Crystal; Symmetry; Case; Functional; Remark; Result
Sn2RuY; -; slab model of the (001) surface, about 11 Å thick (on the ordered crystal's own axes), with Ga for the outermost Sn; PBEsol; -; mean density of states in a window of roughly ±0.2 eV centred on EF 0.638 states/eV per atom
AlInSr3Si2; Imm2; (010) surface plane, 11.9 Å film; HSE06; -; mean density of states in a window of roughly ±0.2 eV centred on EF 0.345 states/eV per atom
InSc2Se; P63/mmc; (11-20) surface plane, 3.6 Å film; PBEsol; -; mean density of states in a window of roughly ±0.2 eV centred on EF 1.202 states/eV per atom
VNb2Ta3C6; C2/m; (010) surface plane, 14.0 Å film; r2SCAN; -; mean density of states in a window of roughly ±0.2 eV centred on EF 0.434 states/eV per atom
Mg5Rh6Bi; -; (010) film, about 13 Å thick ({110} on the underlying cubic axes), with Cd for the outermost Mg; LDA; doubtful; mean density of states in a window of roughly ±0.2 eV centred on EF 0.498 states/eV per atom
Ga3Pd2PtMg3; P-62m; (10-10) surface plane, 6.0 Å film; PBEsol; doubtful; mean density of states in a window of roughly ±0.2 eV centred on EF 0.317 states/eV per atom
Ru2Y3Ge4; C2/m; (010) surface plane, 4.3 Å film; r2SCAN; -; mean density of states in a window of roughly ±0.2 eV centred on EF 0.856 states/eV per atom
Pd2P; Fm-3m; (111) surface plane, 13.0 Å film; AM05; doubtful; mean density of states in a window of roughly ±0.2 eV centred on EF 0.630 states/eV per atom
Mn2HfP2; I4/mmm; -; LDA; -; mean density of states in a window of roughly ±0.2 eV centred on EF 0.700 states/eV per atom
Zn3La2Ba; P4/mmm; (110) surface plane, 5.3 Å film; r2SCAN; doubtful; mean density of states in a window of roughly ±0.2 eV centred on EF 1.123 states/eV per atom
HfTi2MoN4; P-3m1; (11-20) surface, 7.3 Å film; HISS; -; mean density of states in a window of roughly ±0.2 eV centred on EF 0.329 states/eV per atom
Ni2Co5; C2/m; (001) surface plane, 5.4 Å film; vdW-DF2; -; "mean density of states in a window of roughly ±0.2 eV centred on EF 1.283 states/eV per atom; spin polarisation in the vicinity of the Fermi level -70.04 %; largest atomic spin magnetic moment 1.891 μB"
AlNiSc2; P4/mmm; (110) surface plane, 11.3 Å film; mBEEF; -; mean density of states in a window of roughly ±0.2 eV centred on EF 0.758 states/eV per atom
Au6SrSi; R-3m; (10-10) surface plane, 9.7 Å film; vdW-DF2; doubtful; mean density of states in a window of roughly ±0.2 eV centred on EF 0.353 states/eV per atom
Ag7Pt3; -; slab model of the (110) surface, about 9 Å thick ({111} on the underlying cubic axes), with Au for the outermost Ag; BEEF-vdW; -; mean density of states in a window of roughly ±0.2 eV centred on EF 0.563 states/eV per atom
InAl2NAs2; Cm; -; r2SCAN+D3(BJ); -; mean density of states in a window of roughly ±0.2 eV centred on EF 0.038 states/eV per atom
TiNaCs2Cl6; Fm-3m; (110) surface plane, 14.6 Å film; PBEsol; -; "mean density of states in a window of roughly ±0.2 eV centred on EF 0.663 states/eV per atom; spin polarisation in the vicinity of the Fermi level 100 %; largest atomic spin magnetic moment 0.936 μB"
Ru3Ti5; P4/mmm; (110) surface plane, 10.8 Å film; HSE06; -; mean density of states in a window of roughly ±0.2 eV centred on EF 0.517 states/eV per atom
In4CuNi; -; slab model of the (101) surface, about 7 Å thick ({111} on the underlying cubic axes); r2SCAN; -; mean density of states in a window of roughly ±0.2 eV centred on EF 0.492 states/eV per atom
Ga4Co5Cr; P4/mmm; (101) surface plane, 8.3 Å film; HSE06; -; "mean density of states in a window of roughly ±0.2 eV centred on EF 0.269 states/eV per atom; spin polarisation in the vicinity of the Fermi level 13.43 %; largest atomic spin magnetic moment 2.698 μB"
ScZrZn2; Cmcm; (010) surface, 14.0 Å film; r2SCAN; -; mean density of states in a window of roughly ±0.2 eV centred on EF 0.836 states/eV per atom
MgV4AlC2; P-6m2; (11-20) surface, 5.8 Å film; PBEsol; -; mean density of states in a window of roughly ±0.2 eV centred on EF 0.819 states/eV per atom
BiAgCsCl6; C2; -; HSEsol; doubtful: the average over energy may be far from the value at the Fermi level itself, and can even change the other way; mean density of states in a window of roughly ±0.2 eV centred on EF 0.588 states/eV per atom
Ru2Co3Ni2; R3m; -; PBEsol; -; "mean density of states in a window of roughly ±0.2 eV centred on EF 1.427 states/eV per atom; spin polarisation in the vicinity of the Fermi level -30.64 %; largest atomic spin magnetic moment 1.413 μB"
In2ZnLaMg; I-4m2; (100) surface plane, 4.5 Å film; r2SCAN; -; mean density of states in a window of roughly ±0.2 eV centred on EF 0.547 states/eV per atom
V2Ti; I4/mmm; (110) surface plane, 6.4 Å film; r2SCAN; -; mean density of states in a window of roughly ±0.2 eV centred on EF 1.689 states/eV per atom
Zn5Rh2La; Immm; -; HSEsol; -; mean density of states in a window of roughly ±0.2 eV centred on EF 0.365 states/eV per atom
RhScAs; P-62m; (10-10) surface plane, 22.7 Å film; PBEsol; -; mean density of states in a window of roughly ±0.2 eV centred on EF 0.704 states/eV per atom
SnZrS2Te2; Pm; 2D sheet, 5 layers; HSEsol; -; mean density of states in a window of roughly ±0.2 eV centred on EF 0.203 states/eV per atom
Sr2Pd2Ga; Immm; (100) surface, 4.3 Å film; PBEsol; -; mean density of states in a window of roughly ±0.2 eV centred on EF 0.525 states/eV per atom
hafnium monoboride; Cmcm; -; optB88-vdW; -; "mean density of states in a window of roughly ±0.2 eV centred on EF 0.523 states/eV per atom; mean Fermi speed 4.267 10⁵ m/s"
PtCo2; C2/m; (100) surface plane, 11.6 Å film; HSEsol; -; "mean density of states in a window of roughly ±0.2 eV centred on EF 0.294 states/eV per atom; spin polarisation in the vicinity of the Fermi level -19.02 %; largest atomic spin magnetic moment 2.333 μB"